DFT results

Crystal & System & Functional & Remark & Result \\
\hline
low-density non-crystalline InGaZnO₄ (mass density 5.53 g/cm³) & In atom (with a share of the trapped electrons; neighbours O at 2.17, 2.23, 2.29 and 2.30 Å; nearest metal Zn at 3.01 Å; 4.04 Å from the defect) at interstitial H (charge -1; as a hydroxyl; nearest metals Ga at 2.3 Å, Zn at 2.4 Å, Zn at 2.7 Å, Ga at 2.8 Å and In at 2.9 Å) & r2SCAN & a learned potential made the glass; metals trap two of the electrons, and in HSE06 such forms are almost never as stable as charge +1 & number of s electrons gained within the atom's sphere on introducing the defect 0.12 \\
Al(111) at a terrace loading of 0.9 F/nm² & etch step *AlF + *F → AlF2(g) (the Al is an adatom, and takes F from the terrace), 1.10 nm² cell & rev-vdW-DF2//r2SCAN+rVV10 & not checked against measurements; the open-shell product is less sure; the saddle may be that of another motion & E_a,overall (largest rise from any state to a later one, incl. desorption) 2.12 eV \\